Relaxed structures from a DFT study of these cases, among others:
- a bilayer of ZrSSe (Se-Zr-S from the bottom) on ZrS2 in AbC AcB stacking; sites lettered from the bottom, anions in capitals, strained to a common lattice
- a bilayer of ZrSSe (Se-Zr-S from the bottom) on ZrS2 in AbC BaC stacking; sites lettered from the bottom, anions in capitals, strained to a common lattice
- a bilayer of ZrSSe (Se-Zr-S from the bottom) on ZrS2 midway between AbC AcB and AbC BaC stacking; sites lettered from the bottom, anions in capitals, strained to a common lattice
- a bilayer of ZrSSe (Se-Zr-S from the bottom) on ZrS2 in AbC CbA stacking; sites lettered from the bottom, anions in capitals, strained to a common lattice
- a bilayer of ZrSSe (Se-Zr-S from the bottom) on ZrS2 sliding from AbC AcB to AbC BaC stacking; sites lettered from the bottom, anions in capitals, strained to a common lattice
- a bilayer of ZrSSe (Se-Zr-S from the bottom) on ZrS2 with its upper layer shifted 1/6 of the cell's long diagonal from AbC CbA stacking; sites lettered from the bottom, anions in capitals, strained to a common lattice
- a bilayer of ZrSSe (Se-Zr-S from the bottom) on ZrS2 with its upper layer shifted 5/12 of the cell's long diagonal from AbC CbA stacking; sites lettered from the bottom, anions in capitals, strained to a common lattice
- a bilayer of ZrSSe (Se-Zr-S from the bottom) on ZrS2 with its upper layer shifted 7/12 of the cell's long diagonal from AbC CbA stacking; sites lettered from the bottom, anions in capitals, strained to a common lattice

They can include metastable forms, forms that only their symmetry keeps from distorting, and reference structures, such as a clean host or a free molecule. Many lattices were held, and may come from another functional.

A free-standing sheet (3 S, 1 Se and 2 Zr atoms), relaxed in r2SCAN+rVV10:
6
Lattice="3.2078 -1.852 0 3.2078 1.852 0 0 0 24" pbc="T T F"
S 0 0 7.236
Zr 2.139 0 8.666
S 4.277 0 10.095
Se 4.277 0 13.73
Zr 2.139 0 15.361
S 0 0 16.764

A free-standing sheet (3 S, 1 Se and 2 Zr atoms), relaxed in r2SCAN+rVV10 with the layers' lateral shift held:
6
Lattice="3.2078 -1.852 0 3.2078 1.852 0 0 0 24" pbc="T T F"
S 0 0 7.351
Zr 2.142 0 8.78
S 4.273 0 10.21
Se 5.351 0 13.615
Zr 3.204 0 15.247
S 1.069 0 16.649

A free-standing sheet (3 S, 1 Se and 2 Zr atoms), relaxed in r2SCAN+rVV10:
6
Lattice="3.2078 -1.852 0 3.2078 1.852 0 0 0 24" pbc="T T F"
S 0 0 7.493
Zr 2.139 0 8.923
S 4.277 0 10.353
Se 0 0 13.472
Zr 4.277 0 15.105
S 2.139 0 16.507

A free-standing sheet (3 S, 1 Se and 2 Zr atoms), relaxed in r2SCAN+rVV10 with the layers' lateral shift held:
6
Lattice="3.2078 -1.852 0 3.2078 1.852 0 0 0 24" pbc="T T F"
S 6.415 0 7.469
Zr 2.138 0 8.898
S 4.278 0 10.329
Se 0.533 0 13.497
Zr 4.813 0 15.129
S 2.674 0 16.531

A free-standing sheet (3 S, 1 Se and 2 Zr atoms), relaxed in r2SCAN+rVV10 with the layers' lateral shift held:
6
Lattice="3.2078 -1.852 0 3.2078 1.852 0 0 0 24" pbc="T T F"
S 0 0 7.451
Zr 2.139 0 8.88
S 4.277 0 10.31
Se 1.069 0 13.515
Zr 5.346 0 15.147
S 3.208 0 16.549

A free-standing sheet (3 S, 1 Se and 2 Zr atoms), relaxed in r2SCAN+rVV10 with the layers' lateral shift held:
6
Lattice="3.2078 -1.852 0 3.2078 1.852 0 0 0 24" pbc="T T F"
S 0 0 7.467
Zr 2.14 0 8.897
S 4.275 0 10.327
Se 1.605 0 13.498
Zr 5.88 0 15.13
S 3.742 0 16.533

A free-standing sheet (3 S, 1 Se and 2 Zr atoms), relaxed in r2SCAN+rVV10:
6
Lattice="3.2078 -1.852 0 3.2078 1.852 0 0 0 24" pbc="T T F"
S 0 0 7.493
Zr 2.139 0 8.922
S 4.277 0 10.352
Se 2.139 0 13.473
Zr 0 0 15.105
S 4.277 0 16.508

A free-standing sheet (3 S, 1 Se and 2 Zr atoms), relaxed in r2SCAN+rVV10 with the layers' lateral shift held:
6
Lattice="3.2078 -1.852 0 3.2078 1.852 0 0 0 24" pbc="T T F"
S 0 0 7.349
Zr 2.135 0 8.779
S 4.281 0 10.208
Se 3.204 0 13.617
Zr 1.073 0 15.248
S 5.347 0 16.651

A free-standing sheet (3 S, 1 Se and 2 Zr atoms), relaxed in rev-vdW-DF2:
6
Lattice="3.1913 -1.8425 0 3.1913 1.8425 0 0 0 24" pbc="T T F"
S 0 0 7.26
Zr 2.128 0 8.705
S 4.255 0 10.15
Se 4.255 0 13.67
Zr 2.128 0 15.326
S 0 0 16.74

A free-standing sheet (3 S, 1 Se and 2 Zr atoms), relaxed in rev-vdW-DF2 with the layers' lateral shift held:
6
Lattice="3.1913 -1.8425 0 3.1913 1.8425 0 0 0 24" pbc="T T F"
S 0 0 7.367
Zr 2.131 0 8.812
S 4.251 0 10.257
Se 5.324 0 13.563
Zr 3.187 0 15.219
S 1.063 0 16.633

A free-standing sheet (3 S, 1 Se and 2 Zr atoms), relaxed in rev-vdW-DF2:
6
Lattice="3.1913 -1.8425 0 3.1913 1.8425 0 0 0 24" pbc="T T F"
S 0 0 7.502
Zr 2.128 0 8.946
S 4.255 0 10.394
Se 0 0 13.427
Zr 4.255 0 15.085
S 2.128 0 16.498

A free-standing sheet (3 S, 1 Se and 2 Zr atoms), relaxed in rev-vdW-DF2 with the layers' lateral shift held:
6
Lattice="3.1913 -1.8425 0 3.1913 1.8425 0 0 0 24" pbc="T T F"
S 6.382 0 7.48
Zr 2.127 0 8.924
S 4.256 0 10.371
Se 0.53 0 13.449
Zr 4.788 0 15.107
S 2.66 0 16.52

A free-standing sheet (3 S, 1 Se and 2 Zr atoms), relaxed in rev-vdW-DF2 with the layers' lateral shift held:
6
Lattice="3.1913 -1.8425 0 3.1913 1.8425 0 0 0 24" pbc="T T F"
S -0.001 0 7.46
Zr 2.129 0 8.905
S 4.255 0 10.351
Se 1.063 0 13.469
Zr 5.319 0 15.126
S 3.191 0 16.54

A free-standing sheet (3 S, 1 Se and 2 Zr atoms), relaxed in rev-vdW-DF2 with the layers' lateral shift held:
6
Lattice="3.1913 -1.8425 0 3.1913 1.8425 0 0 0 24" pbc="T T F"
S 0 0 7.479
Zr 2.129 0 8.922
S 4.253 0 10.369
Se 1.597 0 13.451
Zr 5.85 0 15.108
S 3.723 0 16.522

A free-standing sheet (3 S, 1 Se and 2 Zr atoms), relaxed in rev-vdW-DF2:
6
Lattice="3.1913 -1.8425 0 3.1913 1.8425 0 0 0 24" pbc="T T F"
S 0 0 7.501
Zr 2.128 0 8.945
S 4.255 0 10.392
Se 2.128 0 13.429
Zr 0 0 15.086
S 4.255 0 16.5

A free-standing sheet (3 S, 1 Se and 2 Zr atoms), relaxed in rev-vdW-DF2 with the layers' lateral shift held:
6
Lattice="3.1913 -1.8425 0 3.1913 1.8425 0 0 0 24" pbc="T T F"
S 0 0 7.366
Zr 2.124 0 8.81
S 4.259 0 10.256
Se 3.187 0 13.565
Zr 1.068 0 15.221
S 5.319 0 16.635

A free-standing sheet (3 S, 1 Se and 2 Zr atoms), relaxed in optB86b-vdW:
6
Lattice="3.1872 -1.8401 0 3.1872 1.8401 0 0 0 24" pbc="T T F"
S 0 0 7.255
Zr 2.125 0 8.702
S 4.25 0 10.148
Se 4.25 0 13.672
Zr 2.125 0 15.329
S 0 0 16.746

A free-standing sheet (3 S, 1 Se and 2 Zr atoms), relaxed in optB86b-vdW with the layers' lateral shift held:
6
Lattice="3.1872 -1.8401 0 3.1872 1.8401 0 0 0 24" pbc="T T F"
S 0 0 7.36
Zr 2.128 0 8.807
S 4.246 0 10.255
Se 5.317 0 13.565
Zr 3.183 0 15.223
S 1.062 0 16.64

A free-standing sheet (3 S, 1 Se and 2 Zr atoms), relaxed in optB86b-vdW:
6
Lattice="3.1872 -1.8401 0 3.1872 1.8401 0 0 0 24" pbc="T T F"
S 0 0 7.494
Zr 2.125 0 8.94
S 4.25 0 10.39
Se 0 0 13.43
Zr 4.25 0 15.09
S 2.125 0 16.506

A free-standing sheet (3 S, 1 Se and 2 Zr atoms), relaxed in optB86b-vdW with the layers' lateral shift held:
6
Lattice="3.1872 -1.8401 0 3.1872 1.8401 0 0 0 24" pbc="T T F"
S 6.374 0 7.472
Zr 2.125 0 8.918
S 4.25 0 10.368
Se 0.529 0 13.453
Zr 4.782 0 15.112
S 2.656 0 16.528

A free-standing sheet (3 S, 1 Se and 2 Zr atoms), relaxed in optB86b-vdW with the layers' lateral shift held:
6
Lattice="3.1872 -1.8401 0 3.1872 1.8401 0 0 0 24" pbc="T T F"
S 0 0 7.453
Zr 2.126 0 8.899
S 4.249 0 10.348
Se 1.062 0 13.472
Zr 5.312 0 15.131
S 3.187 0 16.547

A free-standing sheet (3 S, 1 Se and 2 Zr atoms), relaxed in optB86b-vdW with the layers' lateral shift held:
6
Lattice="3.1872 -1.8401 0 3.1872 1.8401 0 0 0 24" pbc="T T F"
S 0 0 7.471
Zr 2.127 0 8.917
S 4.248 0 10.366
Se 1.595 0 13.455
Zr 5.842 0 15.113
S 3.718 0 16.53

A free-standing sheet (3 S, 1 Se and 2 Zr atoms), relaxed in optB86b-vdW:
6
Lattice="3.1872 -1.8401 0 3.1872 1.8401 0 0 0 24" pbc="T T F"
S 0 0 7.493
Zr 2.125 0 8.939
S 4.25 0 10.388
Se 2.125 0 13.433
Zr 0 0 15.091
S 4.25 0 16.507

A free-standing sheet (3 S, 1 Se and 2 Zr atoms), relaxed in optB86b-vdW with the layers' lateral shift held:
6
Lattice="3.1872 -1.8401 0 3.1872 1.8401 0 0 0 24" pbc="T T F"
S 0 0 7.359
Zr 2.121 0 8.806
S 4.254 0 10.253
Se 3.183 0 13.567
Zr 1.066 0 15.225
S 5.312 0 16.642

A free-standing sheet (3 S, 1 Se and 2 Zr atoms), relaxed in LDA:
6
Lattice="3.1447 -1.8156 0 3.1447 1.8156 0 0 0 24" pbc="T T F"
S 0 0 7.353
Zr 2.096 0 8.787
S 4.193 0 10.221
Se 4.193 0 13.605
Zr 2.096 0 15.245
S 0 0 16.647

A free-standing sheet (3 S, 1 Se and 2 Zr atoms), relaxed in LDA with the layers' lateral shift held:
6
Lattice="3.1447 -1.8156 0 3.1447 1.8156 0 0 0 24" pbc="T T F"
S 0 0 7.459
Zr 2.099 0 8.893
S 4.191 0 10.329
Se 5.244 0 13.498
Zr 3.141 0 15.139
S 1.049 0 16.541

A free-standing sheet (3 S, 1 Se and 2 Zr atoms), relaxed in LDA:
6
Lattice="3.1447 -1.8156 0 3.1447 1.8156 0 0 0 24" pbc="T T F"
S 0 0 7.596
Zr 2.096 0 9.028
S 4.193 0 10.468
Se 0 0 13.359
Zr 4.193 0 15.004
S 2.096 0 16.404

A free-standing sheet (3 S, 1 Se and 2 Zr atoms), relaxed in LDA with the layers' lateral shift held:
6
Lattice="3.1447 -1.8156 0 3.1447 1.8156 0 0 0 24" pbc="T T F"
S 6.289 0 7.574
Zr 2.097 0 9.006
S 4.193 0 10.445
Se 0.522 0 13.381
Zr 4.719 0 15.025
S 2.621 0 16.426

A free-standing sheet (3 S, 1 Se and 2 Zr atoms), relaxed in LDA with the layers' lateral shift held:
6
Lattice="3.1447 -1.8156 0 3.1447 1.8156 0 0 0 24" pbc="T T F"
S 6.289 0 7.555
Zr 2.098 0 8.988
S 4.192 0 10.426
Se 1.047 0 13.4
Zr 5.242 0 15.043
S 3.145 0 16.445

A free-standing sheet (3 S, 1 Se and 2 Zr atoms), relaxed in LDA with the layers' lateral shift held:
6
Lattice="3.1447 -1.8156 0 3.1447 1.8156 0 0 0 24" pbc="T T F"
S 6.289 0 7.574
Zr 2.099 0 9.005
S 4.191 0 10.444
Se 1.573 0 13.383
Zr 5.765 0 15.025
S 3.669 0 16.427

A free-standing sheet (3 S, 1 Se and 2 Zr atoms), relaxed in LDA:
6
Lattice="3.1447 -1.8156 0 3.1447 1.8156 0 0 0 24" pbc="T T F"
S 0 0 7.597
Zr 2.096 0 9.028
S 4.193 0 10.467
Se 2.096 0 13.359
Zr 0 0 15.002
S 4.193 0 16.404

A free-standing sheet (3 S, 1 Se and 2 Zr atoms), relaxed in LDA with the layers' lateral shift held:
6
Lattice="3.1447 -1.8156 0 3.1447 1.8156 0 0 0 24" pbc="T T F"
S 0.001 0 7.456
Zr 2.093 0 8.889
S 4.196 0 10.325
Se 3.142 0 13.501
Zr 1.051 0 15.142
S 5.241 0 16.544

A free-standing sheet (3 S, 1 Se and 2 Zr atoms), relaxed in r2SCAN+rVV10 with the layers' lateral shift held:
6
Lattice="3.2078 -1.852 0 3.2078 1.852 0 0 0 24" pbc="T T F"
S 3.207 1.85 7.411
Zr 2.139 -0.002 8.841
S 4.277 0.004 10.27
Se 1.069 0.459 13.555
Zr 5.346 0.465 15.186
S 3.208 0.465 16.589
